DFT results

Ru(CO)4 adsorbed on Ru/Si-terminated CsCl-type RuSi(110) precovered with 10.3 H per nm², 0.97 nm² cell by rev-vdW-DF2 (remark: the layer rearranges into a higher form than its reference, and a lower one may exist; it may split as it lands) → shortest Ru-Si distance (adsorbate Ru, surface Si) 2.41 angstrom, shortest adsorbate-surface Ru-Ru bond length 2.90 angstrom, shortest C-Ru distance (adsorbate C, surface Ru) 2.10 angstrom, max. Ru-C bond length (adsorbate) 2.12 angstrom, max. C-O bond length (adsorbate) 1.17 angstrom